Q: What does DD-PBE0 on HSE06 geometries give for Si-site Mn (Mn(Si)) in sinoite (Si₂N₂O) (charge +1, spin 1, about C1 symmetry, nucleus: Si with 1 O at 1.61 Å and 3 N at 1.71 to 1.76 Å, 3.0 Å from the atom with the most spin, mean of 2 alike)?
A: The spin density integrated over the atom's Voronoi cell is 0.007 electrons.

Task: estimate the harmonic transition-state theory on rev-vdW-DF2 result for splitting of CHCHC* into co-products CHC* and CH* on the (100) face of iridium (remark: this method missed its lab check on barriers).
Answer: log10 k_fwd (s⁻¹) at 200 °C 3.0, log10 k_fwd (s⁻¹) at 300 °C 4.8, log10 k_fwd (s⁻¹) at 400 °C 6.1 and log10(k_rev/s⁻¹) at 300 °C, per site at unit coverages -3.3

Q: What does HSE06 hybrid DFT give for an O vacancy near the interface of GeO2 on Ge(001) (0.9 Å into the amorphous GeO2 from interface 2, at a site bonded to 2 Ge) (remark: one site in one model)?
A: The M_tot (spin) for charge state -1 is 1 μB, the d(Ge–Ge), shortest across the vacancy in the -1 charge state is 4.18 Å and the largest atomic Hirshfeld spin population, on Ge, charge state -1 is 0.45 μB.

Q: What does r²SCAN on HSE06 geometries give for Hf-site Zr complexed with Hf-site Ti (Zr(Hf)–Ti(Hf)) in o-HfO₂ (Pca2₁, #29) (charge -1, spin 1/2, about C1 symmetry, nucleus: Hf with 7 O at 2.05 to 2.26 Å, 3.54 Å from the atom with the most spin) (remark: the electron may be partly the host's own)?
A: The spin density integrated over the atom's Voronoi cell is 0.001 electrons.

Q: What does PBEsol on HSE06 geometries give for F on C's site next to Sc on Si's site in 4H-SiC (P63mc) (4H polytype, charge -1, spin 1/2, on the hexagonal site of Si and the quasi-cubic site of C, about Cs symmetry, nucleus: Si with 4 C at 1.84 to 1.89 Å, 5.16 Å from the atom with the most spin, mean of 2 alike) (remark: the isotropic part lacks core polarization)?
A: The isotropic hyperfine interaction with the ²⁹Si nucleus is -8.02 MHz and the b(²⁹Si) (A∥ = a + 2b) is -0.86 MHz.

Q: What does r²SCAN-D4 on a saddle from the learned potential OrbMol-v2 give for the gas-phase protolysis TaH3Cp2 + HBr → TaH3CpBr + CpH (remark: not checked against measurements; DFT didn't confirm this saddle)?
A: The transition-state energy without ZPE or thermal corrections vs. the free reactants (singlet route, step 1 of 2) is 87.7 kJ/mol and the transition-state energy without ZPE or thermal corrections vs. the free reactants (singlet route, step 2 of 2) is 131.1 kJ/mol.

Q: What does r²SCAN+rVV10 give for aniline adsorbed on graphite(0001) (coverage 0.77 per nm², intact)?
A: The net QTAIM charge of the adsorbate is 0.02 e and the ΔΦ is 0.25 eV.

Q: What does r2SCAN meta-GGA give for an O atom (neighbours Ga at 1.98 Å (which has 5 O), Zn at 1.98 Å (4 O), Zn at 2.01 Å (4 O), In at 2.31 Å (5 O); 2.42 Å from the defect) at an O vacancy with one H 4.3 Å away (charge 0; as H on metal; the missing O was bonded to 3 Ga; the metals nearest to the vacant site are Ga at 1.7 Å, Zn at 2.0 Å, In at 2.1 Å, Ga at 3.1 Å and Zn at 3.4 Å) in amorphous In-Ga-Zn oxide (In:Ga:Zn = 1:4:1) (remark: a learned potential made the glass; this form is never the stable one in HSE06)?
A: The integrated s spin density within the atom's PAW sphere is 0.004 electrons and the p spin population ρp inside the atom's PAW sphere is 0.044 electrons.

Q: What does HSE06 hybrid DFT give for Ga-site Pd (Pd(Ga)) in Ga1 N1 (charge +1, spin 1, about C3v symmetry, nucleus: Ga with 4 N at 1.93 to 1.94 Å, 3.24 Å from the atom with the most spin, mean of 6 alike) (remark: the isotropic part lacks core polarization)?
A: The A_iso(⁶⁹Ga) is -15.2 MHz and the axial hyperfine coupling constant b of ⁶⁹Ga (with A∥ = a + 2b) is 1.26 MHz.

Task: estimate the DFT-LDA result for polar orthorhombic (Pca21) Hf0.5Zr0.5O2 with Ti on 12.5% of the cation sites (clamped to the polar phase's (001) plane at +2% biaxial strain, in its own lowest orientation, one quasi-random Hf14Zr14Ti4O64 cell) (remark: not checked against measurements).
Answer: energy relative to the polar orthorhombic Pca2_1 film -12.3 meV per formula unit

Task: estimate the r2SCAN meta-GGA result for an O atom (bonded to 3 Ga at 1.85 to 1.99 Å) in amorphous In-Ga oxide (In:Ga = 1:5) (defect-free, quenched sample 5) (remark: such values missed their lab check; a learned potential made the glass).
Answer: ¹⁷O quadrupolar coupling constant C_Q 5.57 MHz and asymmetry parameter of the nuclear quadrupole interaction 0.32

Task: estimate the r²SCAN+rVV10//rev-vdW-DF2 result for adsorbed PtF₆ on Pt(111) (remark: the same calculation in rev-vdW-DF2 missed its lab check).
Answer: adsorption energy (negative values indicate binding) -4.02 eV and formation energy referenced to solid Pt and gas-phase HF and H₂ 4.76 eV

Q: What does RPBE//rev-vdW-DF2 give for the reaction Co(iPr-amd)2* + H* → Co(iPr-amd)* + HiPr-amd* on Si-terminated CoSi2(111) (HiPr-amd: N,N'-diisopropylacetamidine, iPr-amd: N,N'-diisopropylacetamidinate) (remark: the saddle is only one stage's, and another may be higher; DFT didn't follow the whole path)?
A: The activation barrier from reactants adsorbed at infinite separation is 1.70 eV.

Task: estimate the HSE06 hybrid DFT result for Ga on Ge's site next to S on Ge's site in diamond-cubic Ge (Fd-3m) (at the measured lattice, charge 0, spin 1/2, about C3v symmetry, nucleus: S with 3 Ge at 2.48 to 2.49 Å and 1 Ga at 2.52 Å, part of the defect, 2.48 Å from the atom with the most spin) (remark: the cell is far too small for this state; sensitive to the k-mesh; the isotropic part lacks core polarization).
Answer: ³³S HFC tensor principal component (smallest in magnitude) 257 MHz, principal component of A(³³S) with the second-largest magnitude 257 MHz and ³³S A-tensor eigenvalue with the largest absolute value 272 MHz

Task: estimate the rev-vdW-DF2 result for an ordered monolayer of the carboxylic acid C9H18O2 (R-COOH → RCOO* + H*, R = octyl, H* on a surface anion) on β-Ga₂O₃, clean (010) surface (2.91 molecules per nm², 2 per cell) (remark: this kind of calculation missed its lab check; such tilts were far too large).
Answer: average tail tilt angle from the surface normal 59.5 degrees

Q: What does rev-vdW-DF2 give for an ordered monolayer of the phosphonic acid C6H7O3P (R-PO(OH)2 → RPO3* + H2, R = phenyl) on uncoated RuAl(110) substrate (3.99 molecules per nm², 2 per cell) (remark: not checked against measurements; r2SCAN+rVV10's magnetism here may be an artefact)?
A: The energy change per molecule on reaction of the gas with the uncoated surface (negative if energy is released) is -2.24 eV, the area-normalized reaction energy with respect to the uncoated substrate and the vapor (negative values favorable) is -8.9 eV/nm² and the φ (uncoated substrate) is 4.94 eV.

Task: estimate the HSE06 hybrid DFT result for a vacancy of O next to interstitial H in ZrSiO4 (I41/amd) (charge -2, spin 1/2, about C1 symmetry, nucleus: Si with 4 O at 1.59 to 1.64 Å, 3.23 Å from the atom with the most spin) (remark: the isotropic part lacks core polarization).
Answer: isotropic hyperfine interaction with the ²⁹Si nucleus -10.6 MHz and b(²⁹Si) (A∥ = a + 2b) -0.85 MHz

Task: estimate the LAK on r²SCAN geometries result for an O atom (neighbours In at 2.03 Å (which has 5 O), In at 2.03 Å (6 O), In at 2.12 Å (5 O); 3.04 Å from the defect) at interstitial H (charge -1; as H on metal; nearest metals In at 1.7 Å, Zn at 2.2 Å, Ga at 3.0 Å, In at 3.1 Å and In at 3.5 Å) in amorphous mixed oxide of indium, gallium and zinc in the atomic proportions 10:1:1 (remark: such values missed their lab check; a learned potential made the glass; usually not the lowest form at this charge; includes a lasting rearrangement of the glass).
Answer: ¹⁷O quadrupolar coupling constant C_Q 4.46 MHz and asymmetry parameter of the nuclear quadrupole interaction 0.20

Q: What does r²SCAN+rVV10 give for the band of the O-H stretch of OH bonded to Hf (the 3rd highest in wavenumber of 3 such; one mode per cell) at the reacting site before the step Hf-O-H* + Hf(NMe2)4 → Hf-O-Hf(NMe2)3* + HNMe2 (earlier: HfCl4 binds at O-H and loses Cl as HCl, then H2O replaces the grafted group's Cl with OH, releasing HCl (three times)) on SiO₂(101) (α-cristobalite, 4.9 single silanols/nm²) (1.6 nm² cell) (remark: not checked against measurements)?
A: The absolute IR intensity A per cell (E-field perpendicular to the surface) is 20 km/mol.

Task: estimate the PBEsol on r²SCAN geometries result for Alᵢ migration in B2 Hf1 (P6/mmm, #191) (remark: not checked against measurements; may not be converged with the cell's size).
Answer: dissolution energy of Al at the rate-limiting saddle point (reference: bulk aluminum) 13.30 eV

Q: What does rev-vdW-DF2 give for subsurface interstitial O under the Ti(0001) surface (1.9 O atoms/nm², most stable site up to 2.15 Å deep) (remark: magnetic, but relaxed without spin)?
A: The O z-coordinate relative to the top atoms of the clean slab (positive towards vacuum) is -1.02 Å, the O–Ti nearest-neighbour distance is 2.04 Å and the Bader charge on O is -1.46 e.

Task: estimate the DFT-LDA result for SnSSe (S-Sn-Se from the top) on HfSe₂ in the AbC BcA stacking (sites lettered from the bottom, anions in capitals, strained to a common lattice) (remark: not checked against measurements).
Answer: absolute VBM position (referenced to the vacuum above) -5.995 eV and CBM energy referenced to the top-surface vacuum level -5.797 eV

Task: estimate the rev-vdW-DF2 result for Ni/Si-terminated NiSi(010) with one Ni atom 0.1 Å below the surface replaced by Ir (axes b < a < c).
Answer: Ir z-coordinate relative to the top atoms of the clean slab (positive towards vacuum) 0.06 Å, off-site relaxation distance of iridium 0.15 Å, Ir–Si nearest-neighbour distance 2.34 Å, Ir–Ni nearest-neighbour distance 2.69 Å, Bader charge on Ir -1.34 e and max. host atom displacement 0.11 Å

Task: estimate the r2SCAN meta-GGA result for an O atom (bonded to 1 In and 2 Ga; 3.69 Å from the defect) at interstitial H (charge +1; as a hydroxyl; nearest metals Ga at 2.6 Å, Ga at 2.6 Å, Ga at 2.7 Å, Ga at 3.1 Å and In at 3.3 Å) in amorphous InGaO_x (In/Ga = 1/2) (remark: not checked against measurements; a learned potential made the glass; includes a lasting rearrangement of the glass; without the cell's charged background, about 0.2 eV higher per unit of positive charge; with the core hole its sign may differ).
Answer: ΔEB(O 1s, initial state) with respect to the pristine-film O average 0.29 eV and initial-state O 1s core-level binding energy shift relative to the same atom in the defect-free structure 0.14 eV